DFT results

Task: estimate the DFT-PBEsol result for La3MgO in Pm-3m.
Answer: near-Fermi-level density of states (DOS, window half-width ≈ 0.2 eV) 0.769 states/eV per atom, GH 34.33 GPa, isotropic Young's modulus in the Voigt–Reuss–Hill (VRH) scheme 86.78 GPa, elastic constant C11 108.6 GPa, elastic constant C12 37.56 GPa and elastic constant C44 33.57 GPa

Q: What does DFT (LDA) give for CuNiCo in P3m1?
A: The near-Fermi-level density of states (DOS, window half-width ≈ 0.2 eV) is 1.102 states/eV per atom, the mean carrier speed at the Fermi energy is 2.908 10⁵ m/s, the spin polarization near EF is -66.41 % and the largest local spin magnetic moment μ_spin is 1.571 μ_B.

Q: What does r²SCAN+rVV10 give for Al2P2SnO8 in P-3?
A: The atomic volume is 16.6 Å³ per atom.

Q: What does mBEEF give for SiSeS in P4/mbm?
A: The atomic volume is 19.2 Å³ per atom.

Task: estimate the DFT-r2SCAN result for Tl2Ba3O6 in I4/mmm.
Answer: calculated band gap 0.00 eV

Q: What does DFT (LDA) give for SnAuSb in F-43m?
A: The bulk modulus B is 85 GPa.

Task: estimate the TASK result for CoFeVTi in F-43m (remark: doubtful).
Answer: near-Fermi-level density of states (DOS, window half-width ≈ 0.2 eV) 0.819 states/eV per atom, mean carrier speed at the Fermi energy 3.295 10⁵ m/s, spin polarization near EF -21.99 % and largest local spin magnetic moment μ_spin 2.504 μ_B

Task: estimate the r²SCANh result for ZnCaAsI in R-3m ([1-100]–[0001] shear strain: +5.4%).
Answer: calculated minimum direct energy gap 1.627 eV

Q: What does PET-OMat-S (machine-learned potential) give for ErNiAs in F-43m?
A: The GH is 64.25 GPa, the isotropic Young's modulus in the Voigt–Reuss–Hill (VRH) scheme is 161.9 GPa, the elastic constant C11 is 211.6 GPa, the elastic constant C12 is 62.87 GPa, the elastic constant C44 is 58.26 GPa and the Poisson's ratio νH in the Hill approximation is 0.260.

Task: estimate the DFT-r2SCAN result for TaMoAuAl5 in Pmm2.
Answer: near-Fermi-level density of states (DOS, window half-width ≈ 0.2 eV) 0.283 states/eV per atom, GH 95.98 GPa, isotropic Young's modulus in the Voigt–Reuss–Hill (VRH) scheme 238.4 GPa, Poisson's ratio νH in the Hill approximation 0.242, longitudinal wave velocity of the polycrystalline aggregate 5.885 km s⁻¹ and S-wave velocity of the polycrystalline material 3.434 km s⁻¹

Q: What does HSE06+D3(BJ) give for Sn5SSe9 in P3m1?
A: The calculated band gap is 1.29 eV.

Q: What does PBEsol+SOC give for Mn2GeIn in P4/mmm?
A: The net magnetic moment μ is 0.93 μB/atom.

Task: estimate the DFT-PBEsol result for Ni5Co in P-62m.
Answer: atomic volume 10.4 Å³ per atom

Task: estimate the MACE-MPA-0 (machine-learned potential) result for ZnPbSe2 in P4/mmm.
Answer: formation enthalpy -0.34 eV per atom

Q: What does SevenNet-l3i5 (machine-learned potential) give for Mn2CrMgB4 in Pmmm?
A: The formation enthalpy is -0.39 eV per atom.

Task: estimate the BLYP+U result for C4H12Cl2CoN20 in P4nc (at a pressure of 16 GPa).
Answer: net magnetic moment μ 0.08 μB/atom